Calculated properties

Zn5STe4 (space group I-4) by HSE06 hybrid DFT → calculated smallest direct gap 2.229 eV, hole mass (harmonic mean over directions) 0.276 m_e, shear modulus (Hill average) 25.95 GPa, Young's modulus (Hill average) 66.71 GPa, elastic constant C11 80.90 GPa, elastic constant C12 34.02 GPa
CaAg2SnTe4 (space group I-42m, #121) by r²SCAN0 → calculated smallest direct gap 2.162 eV